the reaction SiH3CH3* → CH3* + SiH3* on Si-terminated NiSi2(111) precovered with 5.2 CH2CHCH2 per nm², 1.15 nm² cell
functional: optB88-vdW//rev-vdW-DF2
remark: not checked against measurements; the surface itself rearranges; the layer has a lower arrangement that the search missed; the search may have missed a lower arrangement of the layer
ΔE<sub>rxn</sub> (species adsorbed separately): 0.20 eV